First-principles data

* Nb3ScYC4 (Cm): DFT-r2SCAN shortest Sc–X distance (X in the first shell) 2.245 Å, maximum first-shell Sc–neighbour separation r_max 2.454 Å